compound, symmetry, system, theory, result
C5H5BO4, "P21/c, #14", biaxially strained by +1.2% in the (001) plane, rVV10, effective mass of electrons 5.76 mₑ
Pd5CuSn4, "P4/mmm, #123", -, DFT-PBEsol, average DOS within approximately ±0.2 eV of the Fermi level 0.425 states/eV per atom
NbCr3C4, Pm-3m, "-3% biaxial strain in the (001) plane, other dimensions held", DFT-PBEsol, magnetization M 0.23 μB/atom
Li4Co7O16, "P21, #4", -, CAM-B3LYP, calculated energy band gap 4.89 eV